Calculated properties

Crystal, Symmetry, Case, Theory, Result
hexagonal Pu2O3, -, +2.4% uniaxial strain along [11-20], MACE-MPA-0 (machine-learned potential), E_strain 2.144 meV/atom; uniaxial normal stress (compression negative) 1.963 GPa
Ag8Au, I4/mmm, +1% biaxial strain in the (001) plane, GFN1-xTB (tight binding), E_strain 0.591 meV/atom; average in-plane stress (tensile positive) 0.521 GPa
GaInS3, P6_1, +2% biaxial strain in the (0001) plane, PET-OMAD-S (machine-learned potential), E_strain 2.986 meV/atom; average in-plane stress (tensile positive) 0.950 GPa
γ-Ni2SiO4, -, "-1.5% uniaxial strain along [111], other dimensions held", rigid-ion Morse (force field), E_strain 2.444 meV/atom; uniaxial normal stress (compression negative) -5.570 GPa
CuBaSb, P6_3/mmc, "+1.5% biaxial strain in the (10-10) plane, other dimensions held", CHGNet 0.3.0+D3(BJ) (machine-learned potential), E_strain 4.296 meV/atom; average in-plane stress (tensile positive) 1.527 GPa
TiBaSe3, P3m1, +3% shear strain between [0001] and [11-20], optB88-vdW, E_strain 2.187 meV/atom; shear stress τ 0.846 GPa
ScHf2Fe9, R-3m, +1.5% biaxial strain in the (0001) plane, PET-OMat-S (machine-learned potential), E_strain 4.697 meV/atom; average in-plane stress (tensile positive) 3.647 GPa
Ba2UMnS6, Fm-3m, "+1.5% uniaxial strain along [110], other dimensions held", SevenNet-0 (machine-learned potential), E_strain 1.364 meV/atom; uniaxial normal stress (compression negative) 1.150 GPa